According to r²SCAN, against HSE06's band edges, an interstitial Se atom (Se_i) in AlY3O6 (#36) has a position of the defect's donor level below E_CBM of 3.84 eV, an acceptor ionization energy of 3.70 eV and a min(E_T − E_V, E_C − E_T) for the deepest defect level of 2.37 eV.
According to r²SCANh, LiGeSbTe3 (P1) has a formation energy from the elements of -0.36 eV per atom.
According to r2SCAN, Rb3V5O14 (P31m) has a formation energy from the elements of -2.56 eV per atom.
According to r2SCAN, Ga8Cu7LiO16(120) surface (#12) has an E_surf of 0.83 J/m2.
According to r2SCAN, the (31-2) surface of HfTi3N (C2/m) (remark: on (31−2), next to Hf and Ti) has a r2SCAN dissociative adsorption energy of H2O (adjacent fragments) of -4.55 eV.
According to r2SCAN, Ga6Fe6Mn (#166) has a shear modulus μ of 33 GPa and a Young's modulus E of 90 GPa.
At the r²SCAN+rVV10 level, Rh2MgSb (#225) (ISPIN = 1) shows a mean atomic volume of 15.5 Å^3/atom.
According to the study of a defect (r²SCAN, against HSE06's band edges, with one trapped carrier's self-interaction removed), interstitial H in Ag2(ClO4)(SCN) (C2/c) has a ΔE_f of the defect at midgap under optimal growth conditions for its formation of -0.41 eV.
At the HSE06 level, AlGa2AsTe3 (#8) shows a magnetization M of 0.00 μB/atom.
According to r2SCAN, Ga2Mn2Ge (#12) has a lowest antisite pair formation energy of 0.03 eV.
According to r2SCAN, D019 GaFe3(0001) surface (slab: large) has a DFT-r2SCAN adsorption energy of atomic oxygen of -0.782 eV.
At the r2SCAN level, Ag16Hg8Ge7IrS32 (#1) shows a largest site-resolved magnetic moment of 0.30 μB, a magnetisation μ_0M of 0.00 T and an energy gain of the FM state over the most stable alternative spin configuration of -4 meV per magnetic atom.
At the r2SCAN level, V3TiN4 (#221) shows a compression modulus of 281 GPa.
According to r²SCAN+rVV10, PbGe7 (P-43m) has a density of 6.03 g/cm3, an E_hull (compound itself excluded from the hull) of 115 meV atom⁻¹, an energy of cohesion of 3.83 eV per atom and a DOS at E_F of 0.02 per eV per atom.
According to r²SCAN+rVV10, PbSc3N (#221) has a compression modulus of 114 GPa.
At the G₀W₀@r²SCAN (with r²SCAN's spin-orbit coupling added) level, HgCs2Te (#225) shows a computed minimum direct band gap (G0W0+SOC) of 2.94 eV and a computed energy of the minimum direct gap above E_g in G₀W₀ with SO coupling of 0.17 eV.